First-principles data

crystal; space group; case; theory; remark; formation energy [eV per atom]
MoP2; Cmc2_1; -; r2SCAN meta-GGA; -; -0.56
Cu5Au5Sn2; P2; 1 + 1 superlattice; OFR2; doubtful: it includes the strain energy of another functional's geometry; -0.01